formula, theory, remark, 298 K activation enthalpy for the singlet channel measured from the separated-reactant asymptote [kJ mol⁻¹]
NbCl₅ + GeH₄ → NbHCl₄ + GeH₃Cl (gas-phase ligand exchange), ωB97M-V//ωB97X-D3(BJ), not checked against measurements, 83.4